Simulation summary

Cu deposited on Cu(111) by thermal ALD, [Cu(iPr-amd)]2 dose followed by HCOOH dose, doses: 10 Pa for 2 s then 100 Pa for 10 s, with 5 s purges, iPr-amd: N,N'-diisopropylacetamidinate
functional: a mean-field microkinetic model on rev-vdW-DF2 (worse than guessing on published processes)
remark: this model missed its lab check; the precursor already loosens a ligand as it lands; the model has no sink for the precursor's carbon, so any that stays limits growth; unlimited, CVD-like growth from an endless supply of gas
net Cu GPC at 100 °C: 42 atoms/nm²
net Cu GPC at 200 °C: 250 atoms/nm²
net Cu GPC at 300 °C: 4300 atoms/nm²

thermal ALD of CuAl2 on Al-terminated θ-CuAl2(001) from Cu(P(CH3)3)Cp, then AlH(CH3)2, doses: 10 Pa for 2 s then 100 Pa for 10 s, with 5 s purges
functional: a mean-field microkinetic model on r2SCAN+rVV10//rev-vdW-DF2 (worse than guessing on published processes)
remark: this model missed its lab check; the precursor already loosens a ligand as it lands; the model has no sink for the precursor's carbon, so any that stays limits growth; saturation is unsure, as dense layers rebuild the surface; the cycles deposit an excess of the co-reactant's metal, off the film's composition, with solid Al4C3 favoured; the co-reactant alone keeps depositing its own metal; not yet steady
net Cu GPC at 100 °C: 5.3 atoms/nm²